Crystal; Space group; System; Functional; Remark; Result
Zr₅Zn₄Ga; P4/mmm, #123; -; PET-MAD-S 1.6 (machine-learned potential); -; bulk modulus B0 105 GPa
Bi₃AsS₆; Cmc2₁, #36; Sb(Bi) center (site 1 of 2), x_Sb = 16.7%; HSE06; doubtful: the cells may differ in a second way, such as a distortion that only some of them made, so their differences needn't come from the stated change; "lattice parameter along the a axis 10.89 angstrom; lattice parameter b 14.32 angstrom; c 6.982 angstrom; mean dopant–neighbour distance over the 7 closest atoms 3.010 angstrom; ΔV/V (per-atom volumes) 2.994 %"
SrPdCuAsSb; Cmme, #67; Ge(As) center, site fraction 1/6; r2SCAN; -; DOS within ~0.4 eV of EF 0.391 states/eV per atom
Sc₅SeS₅; P1̄, #2; -; WC; -; DOS within ~0.4 eV of EF 0.393 states/eV per atom